Simulation summary

[DFT (r2SCAN)] substitutional nitrogen impurity (N_O) in low-density (5.53 g cm⁻³) amorphous InGaZnO4, first shell of the O site before the defect is introduced: Ga at 1.87 Å, In at 2.11, 2.24 and 2.42 Å (remark: a learned potential made the glass; not checked against measurements, and a related check on crystals missed; the RPA puts such levels lower in energy; one site in one model; includes a lasting rearrangement of the glass): (+/-) defect level below the bottom of the conduction band = 0.41 eV